Simulation summary

r2SCAN meta-GGA gives tetragonal K2CaNpF8 in I-4m2, no. 119 a local magnetic moment on Np of 2.65 μ_B. r2SCAN meta-GGA predicts that rhombohedral Zr3Co8Ni in R3m, no. 160 has a local magnetic moment on Ni of 0.46 μ_B. r2SCAN meta-GGA gives tetragonal CrMn2Ru in P4/mmm, no. 123 a local magnetic moment on Cr of -3.02 μ_B, a local magnetic moment on Mn of 3.56 μ_B and a local magnetic moment on Ru of 0.20 μ_B. r2SCAN meta-GGA gives rhombohedral Li4Ce3USe8 in R-3m, no. 166 a local magnetic moment on Ce of 1.03 μ_B and a local magnetic moment on U of 2.62 μ_B. r²SCAN+rVV10 predicts that orthorhombic Ba2MnScSe5 in Cmc21, no. 36 has a local magnetic moment on Mn of 3.82 μ_B. r²SCAN+rVV10 gives monoclinic LiCa2NpSe4 in P2/m, no. 10 a local magnetic moment on Np of 3.71 μ_B. r2SCAN meta-GGA predicts that monoclinic iron distannide in C2/m, no. 12 has a local magnetic moment on Fe of 2.52 μ_B. Measurements on FeSn2 (tetragonal, I4/mcm) find an ordered moment of 1.6 μB (for Fe, neutron diffraction). r2SCAN meta-GGA gives monoclinic Ca5PuS6 in C2/m, no. 12 a local magnetic moment on Pu of 5.11 μ_B. r2SCAN meta-GGA predicts that hexagonal Cr5Ge3B in P63/mcm, no. 193 has a local magnetic moment on Ge of -0.11 μ_B and a local magnetic moment on B of -0.21 μ_B. r²SCAN+rVV10 predicts that Gd4ReBr4 in P4/ncc has a local magnetic moment on Gd of 7.13 μ_B and a local magnetic moment on Re of -0.64 μ_B. r²SCAN+U+rVV10 gives KCaMnCl6 in C2/c a local magnetic moment on Mn of 3.79 μ_B. r²SCAN+U+rVV10 gives K2CoBr5 in I4mm a local magnetic moment on Co of 2.32 μ_B. r²SCAN+U+rVV10 gives triclinic CuCoBrCl3 in P1, no. 1 a local magnetic moment on Cu of 0.56 μ_B, a local magnetic moment on Co of 2.61 μ_B and a local magnetic moment on Br of 0.13 μ_B. r2SCAN meta-GGA predicts that trigonal MnAm6Ge2S14 in P3, no. 143 has a local magnetic moment on Mn of 3.65 μ_B. r2SCAN meta-GGA gives tetragonal YCo4P2 in P42/mnm, no. 136 a local magnetic moment on Y of -0.03 μ_B and a local magnetic moment on Co of 1.50 μ_B. r²SCAN+U gives Ag2FeTeO6 in P21/c a local magnetic moment on Ag of 0.24 μ_B. r2SCAN meta-GGA predicts that cubic TaCoNi4 in F-43m, no. 216 has a local magnetic moment on Ta of -0.17 μ_B, a local magnetic moment on Co of 1.78 μ_B and a local magnetic moment on Ni of 0.21 μ_B. r2SCAN meta-GGA predicts that orthorhombic HfTiCu2 in Pmmn, no. 59 has a local magnetic moment on Hf of 0.17 μ_B, a local magnetic moment on Ti of 0.79 μ_B and a local magnetic moment on Cu of 0.06 μ_B. r²SCAN+U+rVV10 gives monoclinic CrCl3·6H2O in C2/c, no. 15 a local magnetic moment on Cr of 2.46 μ_B. r2SCAN meta-GGA predicts that rhombohedral K6AgSn2 in R-3m, no. 166 has a local magnetic moment on Sn of 0.10 μ_B. r2SCAN meta-GGA gives tetragonal Co2Pd in I4/mmm, no. 139 a local magnetic moment on Co of 2.15 μ_B and a local magnetic moment on Pd of 0.21 μ_B. r²SCAN+U+rVV10 gives monoclinic TlMnVBr6 in C2, no. 5 a local magnetic moment on Mn of 4.54 μ_B and a local magnetic moment on V of 1.87 μ_B. r²SCAN+rVV10 predicts that monoclinic MnIn2SbSe6 in C2/c, no. 15 has a local magnetic moment on Mn of 4.00 μ_B. r²SCAN+U gives rhombohedral AgPuF6 in R-3, no. 148 a local magnetic moment on Ag of -0.12 μ_B and a local magnetic moment on Pu of 2.83 μ_B. r2SCAN meta-GGA gives monoclinic Sr2NpPuN4 in P2/m, no. 10 a local magnetic moment on Np of 2.63 μ_B and a local magnetic moment on Pu of 3.83 μ_B. r2SCAN meta-GGA gives Hf3Mn2Rh in P4/mmm a local magnetic moment on Mn of 0.67 μ_B. r²SCAN+U gives orthorhombic KPuIrO6 in Imma, no. 74 a local magnetic moment on Pu of 2.32 μ_B and a local magnetic moment on Ir of -0.57 μ_B. r2SCAN meta-GGA gives Ti3Cu4In in P4/mmm a local magnetic moment on Cu of 0.06 μ_B. r²SCAN+U gives rhombohedral Tl2Cd3PuF12 in R-3m, no. 166 a local magnetic moment on Pu of 3.50 μ_B. r²SCAN+U gives triclinic CuMnO3 in P-1, no. 2 a local magnetic moment on Cu of -0.66 μ_B and a local magnetic moment on Mn of 2.60 μ_B. r2SCAN meta-GGA predicts that CaHf2Ni9 in R-3m has a local magnetic moment on Hf of -0.06 μ_B. r2SCAN meta-GGA predicts that ScZr2Ni9 in R-3m has a local magnetic moment on Sc of -0.03 μ_B and a local magnetic moment on Zr of -0.04 μ_B.